DFT results

Task: estimate the r2SCAN+rVV10 result for CsTa4Ru7Ge2As4 (I-4m2).
Answer: magnetic moment 0.0 μB per atom

Task: estimate the r2SCAN+rVV10 result for K₂Nd₁₈Te₂₁ (No. 147) (remark: 4f moments left out).
Answer: magnetic moment 0.0 μB per atom

Q: What does r²SCAN give for La2AlB10 (I-4m2)?
A: The magnetic moment is 0.0 μB per atom.

Task: estimate the r²SCAN result for CaScHf₃N₅ (No. 12).
Answer: magnetic moment 0.0 μB per atom